compound & symmetry & case & theory & remark & net magnetization [μB per atom] \\
\hline
Fe6GeSi & P4/mmm, no. 123 & (001) in-plane biaxial strain of -1% & r²SCAN & - & 1.90 \\
HfV3Se8 & P1 & on the lattice of HfZr3Se8 & PBEsol & - & 0.25 \\
FeMnSSe & R3m & +2.4% biaxial strain in the (10-10) plane & vdW-DF & - & 1.25 \\
CsSSeTi & Pmm2, no. 25 & - & PBE & - & 0.25 \\
VSe2 (vanadium diselenide) & - & two-dimensional crystal, biaxially strained in plane by +1% & HSE06 & not the ground state; doubtful & 0.34 \\
Co2Fe3Pd2 & R3m, no. 160 & - & LDA & - & 1.55 \\
Co2NiPt & P3m1, no. 156 & uniaxial strain ∥ [1-100]: -2.4% & LDA & - & 1.06 \\
CdCl2-type NiCl2 & R-3m & at 1.5 GPa & LDA+U & - & 0.67 \\
Mo2NiCo & P3m1 & - & r²SCAN & - & 0.39 \\
B2 iron monoaluminide & - & - & PBE & - & 0.35 \\
Ti2VSnSe8 & P-3m1 & - & PBE+D3(BJ) & - & 0.09 \\
Cu2F7KNi & C2/c, no. 15 & - & r²SCAN & - & 0.00 \\
Li2MnCoAs2 & P-4m2 & -2.4% biaxial strain in the (001) plane & PBE & - & 0.37 \\
Cr2Ge6MgNi4 & Cmmm, no. 65 & - & PBE & - & 0.00 \\
VOCl (vanadium(III) oxychloride) & P2/c, no. 13 & - & LDA & - & 0.00 \\
CoMnNiPt & Pmmm, no. 47 & - & WC & - & 1.09 \\